Simulation summary

the formation of CH₃N(CH₂)NH₂* and H* from (CH₃)₂NNH₂* on the Ru(0001) slab with EtCp preadsorbed at a surface density of 1.9 nm⁻² (1.59 nm² cell) was studied in harmonic transition-state theory on optB88-vdW//rev-vdW-DF2 (remark: the same calculation in rev-vdW-DF2 missed its lab check on clean surfaces' barriers; any barrier to entering the layer is left out; may be too fast, as any rise to the separated fragments isn't counted), where its log10(s_r) at 300 °C, with s_r the reactive sticking coefficient without blocking by the layer equals -1.4.

the reaction Mo(CH2CHCH2)Cp(CO)2* → MoCp(CO)2* + CH2CHCH2* on Mo(110) precovered with 1.1 (Cp) per nm² (1.75 nm² cell) was studied in harmonic transition-state theory on r²SCAN+rVV10//rev-vdW-DF2 (remark: the same calculation in rev-vdW-DF2 missed its lab check on clean surfaces' barriers; the saddle has no imaginary mode on a rigid slab; may be too fast, as any rise to the separated fragments isn't counted), where its log10(s_r) at 300 °C, with s_r the reactive sticking coefficient without blocking by the layer equals 0.0.

the reaction RhCp(CO)2* → Rh(CO)2* + (Cp)* on Rh(111) precovered with 1.3 (Cp) per nm² (1.57 nm² cell) was studied in harmonic transition-state theory on optB88-vdW//rev-vdW-DF2 (remark: the same calculation in rev-vdW-DF2 missed its lab check on clean surfaces' barriers; DFT didn't follow the whole path; may be too fast, as any rise to the separated fragments isn't counted), where its log10(s_r) at 300 °C, with s_r the reactive sticking coefficient without blocking by the layer equals 0.0.